When Nb2GaC in R-3m is calculated with vdW-DF2, the formation energy per atom is -0.4 eV per atom.